First-principles data

crystal; symmetry; functional; Y 4d orbital occupancy per atom; Sb 5s orbital occupancy per atom; occupied Sb 5s band center relative to the Fermi level [eV]; Sb 5p orbital occupancy per atom; occupied Sb 5p band center relative to the Fermi level [eV]
CsCl-type YSb; Pm-3m; r2SCAN+rVV10; 2.0; 1.6; -9.41; 3.8; -2.64